PET-OMat-S (machine-learned potential) gives hexagonal Li2 Mn1 O4 Zn1 (space group No. 187) a softest optical mode frequency at q = 0 (negative if unstable) of 105.2 cm⁻¹.

GGA-PBE gives HfTiO4 (space group P-4m2) a softest optical mode frequency at q = 0 (negative if unstable) of -127.9 cm⁻¹.

PET-OMat-S (machine-learned potential) gives Mg4As2S (space group P4/mmm) a softest optical mode frequency at q = 0 (negative if unstable) of 44.28 cm⁻¹.

MACE-MPA-0 (machine-learned potential) predicts that hexagonal La2O2S (-0.75% biaxial strain in the (0001) plane) has a softest optical mode frequency at q = 0 (negative if unstable) of 87.45 cm⁻¹.

PET-OMAD-S (machine-learned potential) predicts that TaMoCSn (space group Pmm2) has a softest optical mode frequency at q = 0 (negative if unstable) of -65.06 cm⁻¹.

GGA-PBEsol gives rhombohedral In1 N2 Sc1 (space group No. 166) (+3% biaxial strain in the (10-10) plane) a softest optical mode frequency at q = 0 (negative if unstable) of 97.82 cm⁻¹.

MACE-MPA-0 (machine-learned potential) predicts that monoclinic Ag1 Au1 Bi2 Sn6 (space group No. 5) has a softest optical mode frequency at q = 0 (negative if unstable) of 18.23 cm⁻¹.

PET-OMat-S (machine-learned potential) gives trigonal Ge2 Te5 Y2 (space group No. 164) a softest optical mode frequency at q = 0 (negative if unstable) of -78.91 cm⁻¹.

PET-OMat-S (machine-learned potential) predicts that LaNi2Si3 (space group P6/mmm) has a softest optical mode frequency at q = 0 (negative if unstable) of 117.1 cm⁻¹.

PET-OMat-S (machine-learned potential) gives Al2MnAg (space group P4/mmm) a softest optical mode frequency at q = 0 (negative if unstable) of 75.64 cm⁻¹.

GFN1-xTB (tight binding) predicts that an isolated sheet of S2 Zr1 (-1.5% biaxial strain in its plane) has a softest optical mode frequency at q = 0 (negative if unstable) of 175.7 cm⁻¹.

PET-OMAD-S (machine-learned potential) gives orthorhombic Ge2 Nb1 (space group No. 63) a softest optical mode frequency at q = 0 (negative if unstable) of 66.63 cm⁻¹.